We ran transition-state theory on r2SCAN+rVV10 on the reaction Si-O + H2O → Si-OH + H-O of one molecule with one Si-O bond in glassy Zn2SiO4 (at one 1.66 Å bond picked as typical, with the attacked Si bonded to 4 O, and the leaving O to 2 Si and 1 Zn at angles of 120° and 121° to the bond) (remark: not checked against measurements; a learned potential made the glass; other bonds change too; the search is unsure in glasses with a metal; the highest of 2 saddles; includes the molecule's move from another atom, where it may react more easily; rough, as the saddle's unstable mode wasn't resolved; no tunnelling or back reaction) and found that its decadic logarithm of the rate coefficient in s⁻¹ for a molecule in the site neighbouring the bond at 400 °C is 0.8 and its decadic logarithm of the rate coefficient in s⁻¹ for a molecule in the site neighbouring the bond at 900 °C is 5.8.
We ran r2SCAN+rVV10 + harmonic transition-state theory on rescaled rev-vdW-DF2 geometries and vibrations on O in-diffusion at Al/Sc-terminated Al3Sc(111) (the most weakly bound atom of an adsorbed layer of 10.3 O atoms/nm² (9 per cell), with the others left on the surface, from its most stable site up to 2.15 Å deep to that 2.15 to 4.3 Å deep) (remark: not checked against measurements; the layer reconstructs the surface, and other reconstructions may be lower) and found that its log10 k (k in s⁻¹) at 200 °C is -8.7, its log10 k (k in s⁻¹) at 300 °C is -4.9 and its log10 k (k in s⁻¹) at 400 °C is -2.2.
When the gas-phase reaction SiCl3OCH3 → SiHCl3 + HCHO is calculated with transition-state theory on ωB97M-V//PBE0-D3(BJ) with Lindemann falloff (remark: this method missed its lab check on main-group rates), the lg(k/s⁻¹) at 300 °C in 100 Pa of N2 is -18.2.
We ran transition-state theory on r2SCAN+rVV10 on the reaction Si-H + NH3 → Si-NH2 + H2 of one molecule with one Si-H bond in hydrogenated amorphous silicon carbonitride (SiCN:H) with 39% H (modelled as Si36N22C28H54) (at one 1.47 Å bond picked as typical, with the attacked Si bonded to 1 H and 3 N, and the leaving H to 1 Si) (remark: not checked against measurements; the glass is a bond-switching model; may be several orders of magnitude too high; no tunnelling or back reaction) and found that its decadic logarithm of the rate coefficient in s⁻¹ for a molecule in the site neighbouring the bond at 25 °C is -24.0 and its lg r at 25 °C (reaction frequency r per bond in s⁻¹, gas uptake equilibrated at 1 bar) is -24.1.
We ran transition-state theory on r2SCAN+rVV10 on the reaction B-C + H2 → B-H + H-C of one molecule with one B-C bond in a-SiBCN (8 at.% H, Si28B24N54C8H10 supercell) (at one 1.42 Å bond picked for a low product, with the attacked B bonded to 1 N and 1 C, and the leaving C to 1 B and 2 Si at angles of 117° and 125° to the bond) (remark: not checked against measurements; the glass is a bond-switching model; other bonds change too; this glass's gap and easiest reactions may be those of defects; may be several orders of magnitude too high; the attacked bond doesn't fully break; no tunnelling or back reaction) and found that its decadic logarithm of the rate coefficient in s⁻¹ for a molecule in the site neighbouring the bond at 25 °C is -13.8 and its lg r at 25 °C (reaction frequency r per bond in s⁻¹, gas uptake equilibrated at 1 bar) is -15.2.
We ran transition-state theory on ωB97M(2)//PBE0-D3(BJ) with Lindemann falloff on the gas-phase reaction Al(CH3O)(CH3)2 → AlH(CH3)2 + HCHO (remark: the same calculation in ωB97M-V missed its lab check on main-group rates; the saddle lies below the separated products) and found that its lg(k/s⁻¹) at 300 °C in 100 Pa of N2 is -4.7.
We ran RPBE + harmonic transition-state theory on rescaled rev-vdW-DF2 geometries and vibrations on outward diffusion of N at the Pt(111) surface (2.1 N atoms/nm², from its most stable site up to 2.15 Å deep to that on the surface) and found that its log10 k (k in s⁻¹) at 200 °C is 11.6, its log10 k (k in s⁻¹) at 300 °C is 11.9 and its log10 k (k in s⁻¹) at 400 °C is 12.0.
When the gas-phase reaction AlH2I → AlH + HI is calculated with transition-state theory on r2SCAN-D4//ωB97M-V with Lindemann falloff (remark: the same calculation in ωB97M-V missed its lab check on main-group rates; the saddle lies below the separated products), the lg(k/s⁻¹) at 300 °C in 100 Pa of N2 is -13.9.